Calculated properties

With r²SCAN+rVV10 with HSE06 band edges, we obtain for Al(100) (Fm-3m) on Na₄OI₂(001) (I4/mmm) (remark: this method failed a lab check: a barrier's change between two metals on one substrate) an electron barrier of 2.32 eV and a hole barrier of 1.40 eV.

With r²SCAN+rVV10 with HSE06 band edges, we obtain for YCo₅(10-10) (P6/mmm) on Si(100) (Fd-3m) (remark: this method failed a lab check: a barrier's change between two metals on one substrate) an electron barrier of 0.598 eV and a hole barrier of 0.518 eV.

Calculations on InP(001) covered by Sn with r²SCAN with HSE06 band edges (remark: this method failed a lab check: a barrier's change between two contacts on one III–V crystal; this method failed a lab check: a barrier's change between two nitrides or other such compounds on Si or Ge) yield an electron barrier of 0.270 eV and a hole barrier of 1.07 eV. In the lab, Sn on InP shows a Schottky barrier for electrons of 0.35 eV (single crystal, (110) face, n-type, clean UHV-cleaved surface, I-V).

Calculations on Ti₂O(01-11) (P-3m1) on MgAs₄(103) (P4₁2₁2) with r²SCAN+rVV10 with HSE06 band edges (remark: this method failed a lab check: a barrier's change between two metals on one substrate) yield an electron barrier of 0.444 eV and a hole barrier of 0.959 eV.

With r²SCAN+rVV10 with HSE06 band edges, we obtain for 1L-TiS₃/NbC(100) (remark: the sheet didn't stay whole; this method failed a lab check: a barrier's change between two contacts, against spectra) an electron barrier of 0.107 eV and a hole barrier of 1.01 eV.

Calculations on IrGe(011) (Pnma) on LiI(111) (Fm-3m), fit 2 with r²SCAN+rVV10 with HSE06 band edges (remark: this method failed a lab check: a barrier's change between two metals on one substrate) yield an electron barrier of 3.40 eV and a hole barrier of 1.56 eV.

Calculations on the Ta(110)–polar orthorhombic hafnia-type ZrO₂(110) interface with r²SCAN+rVV10 with HSE06 band edges yield an electron barrier of 1.35 eV.

Calculations on Ni₃Se₂(01-12) (R32) on InTaO₄(110) (P2/c) with r²SCAN+rVV10 with HSE06 band edges (remark: this method failed a lab check: a barrier's change between two metals on one substrate) yield an electron barrier of 2.12 eV and a hole barrier of 3.24 eV.

With r²SCAN+rVV10 with HSE06 band edges, we obtain for 1L-WSe₂/TaN(110) (remark: this method failed a lab check: a barrier's change between two contacts, against spectra) an electron barrier of 0.544 eV and a hole barrier of 1.21 eV.

Calculations on BP(001) covered by Sr with r²SCAN with HSE06 band edges (remark: this method failed a lab check: a barrier's change between two contacts on one III–V crystal; this method failed a lab check: a barrier's change between two nitrides or other such compounds on Si or Ge) yield an electron barrier of 0.814 eV and a hole barrier of 1.13 eV.

With r²SCAN+rVV10 with HSE06 band edges, we obtain for 1L-PtSe₂/W(100) (remark: the sheet didn't stay whole; this method failed a lab check: a barrier's change between two contacts, against spectra) an electron barrier of 1.85 eV and a hole barrier of -0.106 eV.

With r²SCAN+rVV10 with HSE06 band edges, we obtain for CuAl(001) (C2/m) on SiSe₂(010) (Ibam) (remark: this method failed a lab check: a barrier's change between two metals on one substrate) an electron barrier of 0.451 eV and a hole barrier of 2.21 eV.

Calculations on Ti₅Si₃(0001) (P6₃/mcm) on SrZn₂As₂(0001) (P-3m1) with r²SCAN+rVV10 with HSE06 band edges (remark: this method failed a lab check: a barrier's change between two metals on one substrate) yield an electron barrier of 0.220 eV and a hole barrier of 0.868 eV.

Calculations on ThTe(110) (Pm-3m) on CaSO₄(001) (Cmcm) with r²SCAN+rVV10 with HSE06 band edges (remark: this method failed a lab check: a barrier's change between two metals on one substrate) yield an electron barrier of 2.40 eV and a hole barrier of 5.82 eV.

With r²SCAN+rVV10 with HSE06 band edges, we obtain for Cu(100) (Fm-3m) on InGaP₂(001) (P-4m2) [zincblende (100)] (remark: this method failed a lab check: a barrier's change between two metals on one substrate) an electron barrier of 1.05 eV and a hole barrier of 0.732 eV.

Calculations on Pt(100) (Fm-3m) on Cu₃VSe₄(100) (P-43m) with r²SCAN+rVV10 with HSE06 band edges (remark: this method failed a lab check: a barrier's change between two metals on one substrate) yield an electron barrier of 0.665 eV and a hole barrier of 1.03 eV.